Computed values

Within PBE, the (10-10) face of trigonal TaMoN2 (P-3m1, trigonal) (9.9 Å film) is found to have a work function of 4.27 eV.
The (010) face of orthorhombic TiNbSi2 (Immm, orthorhombic) (4.5 Å film) was studied in vdW-DF2, where its work function equals 3.61 eV.
The (100) face of monoclinic GaPb2Sn2 (P2/c, monoclinic) (18.3 Å film) was studied in PBEsol, where its work function equals 4.01 eV.
Within PBE, the (10-10) face of hexagonal NbC (P6_3/mmc, hexagonal) (12.8 Å film) is found to have a work function of 3.84 eV. In experiments on NbC (Fm-3m), the work function is 3.8 eV.
The (001) surface of TaNb2C3 (Immm) (19.0 Å film) was studied in vdW-DF-cx, where its work function equals 4.04 eV.
The (111) face of bcc Ta (3.8 Å film) was studied in LDA, where its work function equals 4.25 eV. Experiment gives the (111) surface of Ta (Im-3m) a work function of 4 eV (single crystal, (111) face, linear temperature fit extrapolated to 0 K, thermionic emission).
The (11-20) face of rhombohedral Mg3ZnSe4 (R-3m, rhombohedral) (5.7 Å film) was studied in PBEsol, where its work function equals 4.60 eV.
A 2D sheet of monoclinic ZrSnS2Se2 (P2/m, monoclinic) (2 layers) was studied in PBE+D3(BJ), where its work function equals 5.93 eV.
Within PBE, the (001) face of C54-TiSi2 (8.6 Å film) is found to have a work function of 3.67 eV. In the lab, TiSi2 (Fddd) shows a work function of 3.95 eV.
Within PBE, the (010) face of monoclinic GaAl3 (C2/m, monoclinic) (8.8 Å film) is found to have a work function of 3.92 eV.
The (010) face of orthorhombic K2CuAs (Cmcm, orthorhombic) (11.4 Å film) was studied in PBE, where its work function equals 2.68 eV.
A (100) slab of RhCo (about 8 Å thick ({0001} on the underlying hexagonal axes)) was studied in PBEsol, where its work function equals 5.19 eV.
Within PBE+D3(BJ), a sheet of Cu3SnO4 (remark: doubtful) is found to have a work function of 4.64 eV.
Within r²SCAN, the (10-10) face of trigonal CoNi2Si6 (P-3m1, trigonal) (6.6 Å film) is found to have a work function of 4.88 eV.
Within PBEsol, the (010) face of B27 TiSi (3.6 Å film) is found to have a work function of 4.33 eV.
Within PBEsol, the (010) face of monoclinic BaPSe3 (P2_1/c, monoclinic) (4.1 Å film) is found to have a work function of 4.36 eV.
Within PBEsol, the (0001) face of dhcp Ag (16.4 Å film) is found to have a work function of 4.57 eV. In the lab, Ag (Fm-3m) shows a work function of 4.64 eV.
Within r²SCAN, a (001) film of Pb (about 7 Å thick, with Sb for the outermost Pb) is found to have a work function of 4.92 eV.
The (100) face of orthorhombic NiPdGe2 (Pmn2_1, orthorhombic) (8.8 Å film) was studied in LDA, where its work function equals 4.84 eV.
Within PBE, the (001) surface of NiO (Fm-3m) (10.2 Å film) (remark: not the ground state; doubtful) is found to have a work function of 4.28 eV. As measured, NiO (Fm-3m) has a work function of 6.3 eV (photoemission spectroscopy).
A (010) slab of TaMo (about 9 Å thick ({110} on the underlying cubic axes)) was studied in PBEsol, where its work function equals 4.74 eV.
The (100) face of orthorhombic PtNiGeSi (Pmn2_1, orthorhombic) (3.5 Å film) was studied in PBEsol, where its work function equals 4.86 eV.
The (100) face of monoclinic Pt3Ni4 (C2/m, monoclinic) (10.7 Å film) was studied in PBE, where its work function equals 5.21 eV.
The (001) face of tetragonal WSi2 (I4/mmm, tetragonal) (7.8 Å film) was studied in rev-vdW-DF2, where its work function equals 4.67 eV. As measured, WSi2 (I4/mmm) has a work function of 4.62 eV.